silanol-terminated SiO$_{2}$ (α-cristobalite, (101) face) with 4.9 single ≡Si–OH sites per nm², O atom (in C4H11HfO3; bonded to C and Hf; one of 2 alike) of the adsorbed product of the step O-Hf(OEt)3* + H2O → O-Hf(OH)(OEt)2* + EtOH (earlier: Hf(OEt)4 monomer binds at O-H and loses OEt as EtOH), coverage 0.61 per nm²
functional: r2SCAN+rVV10
remark: the product may have lower forms
bond distance R(O–C): 1.41 angstrom
bond distance R(O–Hf): 1.90 angstrom
z − z(top heavy atom of the adsorbate-free surface): 2.5 angstrom